At the HSE06 level, the (100) surface of CeCoGeH (space group P4/nmm) (9.9 Å film) shows a calculated minimum direct band gap of 0.226 eV.

At the PBEsol level, ScInAlN3 (space group C2/c) shows a calculated minimum direct band gap of 1.920 eV.

According to N12-SX, a two-dimensional (2D) nanosheet of Zr2HfS6 (space group R-3) (1 ML) has a calculated minimum direct band gap of 2.653 eV.

According to HSE06, Pb2HgSr4 (11-20) (space group R-3m) (8.5 Å thick) has a calculated minimum direct band gap of 0.155 eV.

At the HSEsol level, In3P2As (100) (space group C2) (18.9 Å thick) shows a calculated minimum direct band gap of 1.420 eV.

According to PBEsol, Au2RbPSe4 (010) (space group I222) (16.0 Å thick) has a calculated minimum direct band gap of 1.135 eV.

According to HISS+SOC, SnAg2S2Se (100) (space group Cmc21) (18.3 Å thick) has a calculated minimum direct band gap of 1.964 eV.

At the r2SCAN level, In2NAs (110) (space group Pmc21) (16.9 Å thick) shows a calculated minimum direct band gap of 0.448 eV.

According to HSEsol, Bi2MgBa2 (100) (space group Cmc21) (7.5 Å thick) has a calculated minimum direct band gap of 0.528 eV.

At the r2SCAN level, a (110) thin film of BiCuCa (roughly 9 Å in thickness, outermost Ca sites occupied by Sr) (remark: doubtful: the gap is so narrow that the bands may be crossed or inverted) shows a calculated minimum direct band gap of 0.105 eV.

According to HSE06, the (11-20) surface of ZnWN2 (space group P63/mmc) (5.8 Å film) has a calculated minimum direct band gap of 0.663 eV.

According to optB86b-vdW, SnGe4C (010) (space group Cm) (7.6 Å thick) has a calculated minimum direct band gap of 0.336 eV.

At the PBEsol level, ordered Cd0.4Hg0.4Zn0.2S (100) (space group I-4m2) (4.0 Å thick) shows a calculated minimum direct band gap of 1.654 eV.

At the HSE06+D3 level, a sheet of Hf5SSe8Te (space group Cm) (1 layer) shows a calculated minimum direct band gap of 1.911 eV.

At the PBEsol level, the (110) surface of ZnHfN2 (space group I-42d) (9.9 Å film) shows a calculated minimum direct band gap of 1.420 eV.

At the HSE06 level, Al2GaP3 (space group Cmc21) shows a calculated minimum direct band gap of 2.588 eV.

According to HISS, MgBaH4 (space group Cmcm) has a calculated minimum direct band gap of 4.066 eV.

According to rev-vdW-DF2, a two-dimensional (2D) nanosheet of PtSn4S5Se5 (space group Cm) (1 ML) has a calculated minimum direct band gap of 0.882 eV.

When La2S3 (γ, Th3P4-defect structure, I-43d) is measured, the optical gap is 2.9 eV. At the PBEsol level, La2S3 (space group C2/m) shows a calculated minimum direct band gap of 2.010 eV.

At the PBEsol level, ordered SnS0.5Te0.5 (space group Pmc21) (remark: doubtful: the gap is so narrow that the bands may be crossed or inverted) shows a calculated minimum direct band gap of 0.562 eV.

At the PBEsol level, a (11-20) thin film of InCdPSe (thickness: approx. 8 Å, indexing: ordered cell, substitution: Sb for outermost P) shows a calculated minimum direct band gap of 1.217 eV.

According to HSE06, CuAg2PS4 (100) (space group I-4) (5.5 Å thick) has a calculated minimum direct band gap of 3.043 eV.

At the HSE06 level, BiCaO2Cl (010) (space group P21/m) (4.1 Å thick) shows a calculated minimum direct band gap of 4.280 eV.

At the HSE06 level, Tl2PdF6 (space group P-3m1) shows a calculated minimum direct band gap of 3.752 eV.